According to r2SCAN, zirconium on the titanium site (Zr_{Ti}) in Ti2N [#136] (remark: not checked against measurements) has a solution energy of Zr relative to bulk Zr and bulk Ti of 0.60 eV.
According to RPBE on r2SCAN geometries, interstitially incorporated Sb in amorphous Ru46W28N26 (relaxed from the largest voids, site-averaged) (remark: not checked against measurements; a learned potential made the glass; an estimate, as the glass settled further at some sites) has a solution energy with bulk antimony as the reference state of 1.00 eV.
At the RPBE on rescaled r2SCAN geometries level, the V_Mo–N complex in MoP [#187] (3 P and 1 Mo around N, counting Mo vacancy formation relative to pure Mo, N supplied by NH3 with loss of H2) (remark: not checked against measurements) shows an E_sol (no ZPE) of 4.87 eV and a zero-point-corrected dissolution energy (zero-point term from r²SCAN) of 4.47 eV.
According to RPBE on r2SCAN geometries, lanthanum on the silicon site (La_{Si}) in TiSi [#62] (Δμi ≤ 0 and vacancy E_f ≥ 0 as the only bounds on the rich limits, no limits from other compounds) (remark: not checked against measurements) has a solution energy of La under Ti-rich conditions, relative to bulk La of 3.46 eV and a solution energy of La under Si-rich conditions, relative to bulk La of 4.94 eV.
At the r2SCAN level, palladium on the aluminum site (Pd_{Al}) in Al2Pt [#225] (Δμi ≤ 0 and vacancy E_f ≥ 0 as the only bounds on the rich limits, no limits from other compounds) (remark: not checked against measurements) shows a solution energy of Pd under Pt-rich conditions, relative to bulk Pd of -0.38 eV and a solution energy of Pd under Al-rich conditions, relative to bulk Pd of 1.07 eV.
According to PBEsol on r2SCAN geometries, Be on N's site in NbN [P-6m2] (rich limits set by the pure elements or spontaneous vacancies, ignoring other compounds) (remark: not checked against measurements) has a solution energy of Be under Nb-rich conditions, relative to bulk Be of 3.28 eV and a solution energy of Be under N-rich conditions, relative to bulk Be of 5.94 eV.
According to RPBE on r2SCAN geometries, rhodium on the carbon site (Rh_{C}) in Ti3SiC2 [#194] (remark: not checked against measurements) has a heat of solution of rhodium (references: bulk Rh, diamond-phase carbon) of 4.55 eV.
At the PBEsol on r2SCAN geometries level, Ni on N's site in TaN [P-62m] (rich limits set by the pure elements or spontaneous vacancies, ignoring other compounds) (remark: not checked against measurements; may not be converged with the cell's size) shows a solution energy of Ni under Ta-rich conditions, relative to bulk Ni of 3.64 eV and a solution energy of Ni under N-rich conditions, relative to bulk Ni of 6.33 eV.
At the RPBE on rescaled r2SCAN geometries level, the V_Mo–P complex in MoN [#62] (P adjacent to 3 N, relative to the defect-free crystal and gas-phase P2, pure Mo as reservoir for the removed Mo) (remark: not checked against measurements; the defect's cell may have distorted, which slightly raises its energy) shows an E_sol (no ZPE) of 2.71 eV and a zero-point-corrected dissolution energy (zero-point term from r²SCAN) of 2.76 eV.
At the PBEsol on r2SCAN geometries level, beryllium on the molybdenum site (Be_{Mo}) in MoSi2 [#139] (Δμi ≤ 0 and vacancy E_f ≥ 0 as the only bounds on the rich limits, no limits from other compounds) (remark: not checked against measurements; may not be converged with the cell's size) shows a solution energy of Be under Mo-rich conditions, relative to bulk Be of 3.87 eV and a solution energy of Be under Si-rich conditions, relative to bulk Be of 2.06 eV.
At the r2SCAN+rVV10 on r2SCAN geometries level, interstitially incorporated Ag in amorphous Si3N4 (q = -1, midgap Fermi level, mean over the most stable site in each supercell) (remark: not checked against measurements; a learned potential made the glass; the guest binds to a flaw of the glass in some cells) shows a solution energy with bulk silver as the reference state of 1.80 eV and a solution energy relative to a free Ag atom of -1.37 eV.
At the PBEsol on r2SCAN geometries level, iridium on the aluminum site (Ir_{Al}) in AlTi2C [#194] (remark: not checked against measurements) shows a solution energy of Ir relative to bulk Ir and bulk Al of 0.62 eV.
According to PBEsol on r2SCAN geometries, bismuth on the nitrogen site (Bi_{N}) in Nb4N3 [#139] (most stable of the symmetry-inequivalent sites, chemical-potential limits from the pure elements or the onset of spontaneous vacancies, other compounds neglected) (remark: not checked against measurements) has a solution energy of Bi under Nb-rich conditions, relative to bulk Bi of 8.46 eV and a solution energy of Bi under N-rich conditions, relative to bulk Bi of 11.17 eV.
At the optB86b-vdW on r2SCAN geometries level, zirconium on the niobium site (Zr_{Nb}) in NbC [#225] (remark: not checked against measurements) shows a solution energy of Zr relative to bulk Zr and bulk Nb of -0.73 eV.
At the optB86b-vdW on r2SCAN geometries level, La on Mo's site in Mo2C [Pbcn] (remark: not checked against measurements) shows a solution energy of La relative to bulk La and bulk Mo of 3.08 eV.
According to PBEsol on r2SCAN geometries, iron on the titanium site (Fe_{Ti}) in TiC [#225] (remark: not checked against measurements) has a solution energy of Fe relative to bulk Fe and bulk Ti of 3.51 eV.
At the r2SCAN level, bismuth on the nitrogen site (Bi_{N}) in WN [#221] (remark: not checked against measurements) shows a Bi impurity formation energy, referenced to bulk Bi and N2 of 9.84 eV.
According to PBEsol on r2SCAN geometries, La on Ti's site in Ti5Si3 [P63/mcm] (the lowest of the inequivalent sites, rich limits set by the pure elements or spontaneous vacancies, ignoring other compounds) (remark: not checked against measurements) has a solution energy of La under Ti-rich conditions, relative to bulk La of 2.30 eV and a solution energy of La under Si-rich conditions, relative to bulk La of 0.96 eV.
According to RPBE, iodine at an interstitial site (I_{i}) in Ni [#225] (ferromagnetic, most stable site, I takes a site of Ni and pushes that atom out, I next to 12 Ni, host Ni displaced off the lattice sites, I taken from I2 gas) (remark: not checked against measurements; the lowest interstitial has a host atom off its site, which may take a high barrier to reach; in the undisturbed crystal it would dissolve less, bind to vacancies more strongly and perhaps move faster; the small cell strains the interstitial, raising its energy) has an E_sol (no ZPE) of 6.78 eV and a dissolution energy including zero-point vibrational energy of 6.80 eV.
According to rev-vdW-DF2 on r2SCAN+rVV10 geometries, one NH3 molecule in amorphous SiOₓ with x = 1.5 (modelled as Si44O66) (at one cell's lowest site, centred 2.47 Å from the nearest atom of the undisturbed glass, closest contact N to Si 2.18 Å) (remark: not checked against measurements; the glass is a bond-switching model) has an E_sol (vs. free gas, < 0 if bound) of -0.61 eV.
According to PBEsol on r2SCAN geometries, interstitially incorporated Rh in amorphous TiSi2O6 (q = +3, midgap Fermi level, mean over the most stable site in each supercell) (remark: not checked against measurements; a learned potential made the glass) has a solution energy with bulk rhodium as the reference state of 3.74 eV and a solution energy relative to a free Rh atom of -2.93 eV.
According to PBEsol on r2SCAN geometries, Li on Si's site in Ni3Si [Pm-3m] (remark: not checked against measurements) has a solution energy of Li relative to bulk Li and bulk Si of 2.32 eV.
According to DD-PBE0 on r2SCAN geometries, interstitially incorporated Mn in amorphous HfSiO4 (q = +2, midgap Fermi level, mean over the most stable site in each supercell) (remark: not checked against measurements; a learned potential made the glass) has a solution energy relative to a free Mn atom of -4.48 eV.
At the r2SCAN+rVV10 on r2SCAN geometries level, an extra Ru atom in amorphous SiBCN with 8% H (charge 0, mean over cells' lowest sites) (remark: not checked against measurements; the glass is a bond-switching model; the guest binds to a flaw of the glass in some cells; the glass settled further in some cells) shows a solution energy with bulk ruthenium as the reference state of 1.41 eV and a solution energy relative to a free Ru atom of -5.26 eV.